GaIn6P7 [R3m, #160] (-1.6% biaxial strain in the (0001) plane) was studied in PBEsol, where its direction-averaged hole mass mh (harmonic mean) equals 0.139 mₑ, its E_strained − E_unstrained equals 5.720 meV per atom and its mean in-plane normal stress in the tension-positive convention equals -2.373 GPa. TaNb4N5 [C2/m, #12] was studied in r2SCAN, where its unit-cell edge length a equals 10.41 angstrom, its length of lattice vector b equals 3.066 angstrom, its cell length c equals 7.762 angstrom, its crystal density equals 9.542 g/cm3, its average nearest-neighbor distance ⟨dNN⟩ equals 2.165 angstrom and its angle β between the conventional lattice vectors a and c equals 119.0 deg.